Simulation summary

According to DFT-HSE06, interstitial O near the interface of amorphous Al2O3 on amorphous InGa3Zn2O8 (6.4 Å into the amorphous InGa3Zn2O8 from interface 2, bonded to 1 O at charge +2, bonded to 1 Ga + 2 In + 1 Zn at charge -2) (remark: one site in one model; this method missed its lab check) has a Fermi contact coupling of 17O at the atom carrying the most spin, charge state +2 of -44.0 MHz.
According to DFT-HSE06, V_O–S complex near the a-Al₂O₃/a-InGaZnO₄ interface (distance from interface 1 into the amorphous InGaZnO₄: 6.4 Å) (remark: one site in one model; its depth differs with its charge; this method missed its lab check) has a Fermi contact coupling of 17O at the atom carrying the most spin, charge state +1 of -160.5 MHz.